crystal; space group; system; functional; volume [Å³ per atom]
rubidium uranium bromide (Rb₂UBr₆); Fm3̄m, #225; -; PET-OMat-S (machine-learned potential); 39.5
PbTi2GeO6; Fm-3m; at 8 GPa; SG4; 11.2
C18H4Cl4As4S4; P-1; -1.5% uniaxial strain along [001]; rVV10; 15.8
C9H3I2NO2S; C2/c; -; r2SCAN+D4; 15.1
RbCaSbBr₆; P3̄1m, #162; -; PET-OMat-S (machine-learned potential); 39.7
titanium tin platinum sulfide (TiSnPt₂S₈); P2/m, #10; -; rVV10; 20.4
TlNbOBr₄; C2, #5; +0.8% biaxial strain parallel to (010); rev-vdW-DF2; 27.6
intermetallic Ti₄Ag₃AuHg₈; I4/mmm, #139; -; MACE-MPA-0 (machine-learned potential); 19.8
sodium copper manganese selenide (NaCuMnSe₂); Cm, #8; -0.8% biaxial strain parallel to (001); MACE-MPA-0 (machine-learned potential); 21.2
intermetallic Co₅Ru₂; C2/m, #12; -; SevenNet-0 (machine-learned potential); 11.6
C₁₀H₇Sb₃; P1̄, #2; -; r2SCAN+D3(BJ); 15.1
intermetallic TaPt₇; I4/mmm, #139; -; GFN1-xTB (tight binding); 16.7